Simulation summary

Within r2SCAN, Ca2NiIr4P3 in P-4m2, #115 is found to have an average QTAIM atomic volume of Ca of 12.0 Å³, an average QTAIM atomic volume of Ni of 11.7 Å³, an average QTAIM atomic volume of Ir of 19.9 Å³ and an average QTAIM atomic volume of P of 14.8 Å³. Within r2SCAN+rVV10, LaCuSnSe3 in Cmcm, #63 is found to have an average Bader charge of La of 1.78 e, an average Bader charge of Cu of 0.28 e, an average Bader charge of Sn of 1.02 e and an average Bader charge of Se of -1.03 e. Ta2PtSe2S4 in C2/m, #12 was studied in r2SCAN+rVV10, where its real part of the dielectric function at 633 nm equals 11 and its optical dielectric constant (imaginary part, 633 nm) equals 4.1. Within r2SCAN+SOC, K2NaInBr4 in P2/m, #10 is found to have a magnitude of the valence-band spin splitting of 0.00 meV, a k-linear spin-splitting coefficient of the valence band of 0.00 eV Å, a SOC-induced conduction-band spin splitting of 0.00 meV and a spin-splitting parameter α of the conduction band of 0.00 eV Å. Within r2SCAN+U+rVV10 shifted to the HSE06 gap, Cs2HgFeBr6 in I4/mmm, #139 is found to have an index of refraction at 589 nm for light polarized perpendicular to the c-axis of 2.06 and a c-axis refractive index at 589 nm of 2.63. Fr2RbGdCl6 in Fm-3m, #225 was studied in r2SCAN+rVV10, where its valence-band effective DOS at room temperature equals 1.1e+21 per cm³, its spacing between the uppermost valence band and the next one of like spin equals 0.00 eV and its splitting between the highest spin-up and highest spin-down valence states equals 0.00 eV. BaCo2(PO4)2 in P-3 was studied in r2SCAN+U, where its average Bader charge of Ba equals 1.72 e, its average Bader charge of Co equals 1.44 e, its average Bader charge of P equals 3.88 e and its average Bader charge of O equals -1.55 e. LiNb3O8 in Cmcm was studied in r2SCAN shifted to the HSE06 gap, where its refractive index at 589 nm for light polarized along a equals 2.01, its refractive index along the b axis at 589 nm equals 2.02 and its c-axis refractive index at 589 nm equals 2.11. TlMnUS3 in Cmcm, #63 was studied in r2SCAN, where its distance between the nearest manganese and sulfur atoms equals 2.36 Å, its distance between the nearest uranium and sulfur atoms equals 2.78 Å and its distance between the nearest thallium and sulfur atoms equals 3.32 Å. chromium dichloride in Pnnm, #58 was studied in r2SCAN+U shifted to the HSE06 gap, where its refractive index at 589 nm for light polarized along a equals 1.84, its refractive index along the b axis at 589 nm equals 1.82 and its c-axis refractive index at 589 nm equals 1.92. Ba4Hf3S10 in I4/mmm, #139 was studied in r2SCAN+rVV10, where its Ba 5p electron count per atom (filled states) equals 6.0, its Ba 5p-band center vs. VBM (occupied states) equals -12.57 eV, its Hf 5d electron count per atom (filled states) equals 2.8, its S 3p electron count per atom (filled states) equals 5.0 and its S 3p-band center vs. VBM (occupied states) equals -2.24 eV. C6H8MnN8O4 in Pnnm, #58 was studied in r2SCAN+rVV10, where its TMF equals 24 K, its Curie–Weiss temperature equals -24 K, its magnon band width equals 2.5 meV and its largest spin-wave velocity equals 2.1 km s⁻¹. Within r2SCAN, K2AsHF6 in P1 is found to have a H 1s electron count per atom (filled states) of 0.3, a H 1s-band center vs. VBM (occupied states) of -6.20 eV, a F 2p electron count per atom (filled states) of 5.6 and a F 2p-band center vs. VBM (occupied states) of -3.02 eV. LaAgTe2 in P2/m, #10 was studied in r2SCAN+rVV10, where its ΔEf equals -1.16 eV/atom. ZrNi2Al5 in I4/mmm, #139 was studied in r2SCAN, where its Vzz(Zr) equals -1.55 ×10²¹ V/m², its asymmetry parameter η of the Zr EFG tensor equals 0.00, its magnitude of CQ(Zr) equals 6.60 MHz, its highest NQR transition frequency for Zr equals 1.98 MHz, its Vzz(Ni) equals -1.36 ×10²¹ V/m² and its asymmetry parameter η of the Ni EFG tensor equals 0.00. CaNi3Al2 in P6/mmm, #191 was studied in r2SCAN, where its intraband plasma frequency equals 4.99 eV, its Fermi-surface rms average of vF equals 7.00 ×10⁵ m/s, its ρ0λ product equals 14.8 ×10⁻¹⁶ Ω m², its lowest free-carrier plasma energy equals 2.71 eV, its largest intraband plasma frequency equals 7.74 eV and its resistivity scaling figure of merit ρλ for the best axis equals 6.66 ×10⁻¹⁶ Ω m².